Calculated properties

Zr$_2$CuSb$_3$ (space group P$\bar{4}$m2) by r2SCAN meta-GGA -> abs. cross section per particle volume (small sphere in water, 400–700 nm) 13 μm²/μm³, abs. cross section per particle volume (small sphere in water, 700–1350 nm) 5.6 μm²/μm³
MgAg6Al (space group P-6m2) by r2SCAN meta-GGA -> volume per atom 17.0 A^3/atom